phosphosilicate glass with one P to eight Si (modelled as Si32P4O74), reaction P-O + HF → P-F + H-O of one molecule with one P-O bond, at one 1.58 Å bond picked for a low transition state, with the attacked P bonded to 4 O, and the leaving O to 2 P at an angle of 132° to the bond, with the molecule beside it, before it reacts | r²SCAN+rVV10 (remark: the glass is a bond-switching model; other bonds change too; the molecule is no longer intact at the start) | d(P–O) between the attacked and leaving atoms: 1.71 Å | r(P_attacked–F_molecule): 1.65 Å | distance between the attacking molecule's fluorine and the transferring hydrogen: 3.18 Å | separation between the departing oxygen and the hydrogen being transferred: 2.16 Å